Calculated properties

| Crystal | Space group | System | Method | Frequency below which heat is carried in 100 nm grains (50%) [cm-1] | Frequency below which heat is carried in 100 nm grains (90%) [cm-1] |
|---|---|---|---|---|---|
| ilmenite CdSnO3 | R-3 | at 300 K | DFT-r2SCAN | 72 | 181 |
| Sr3CoScO6 | R-3c | at 600 K | r2SCAN+U | 109 | 335 |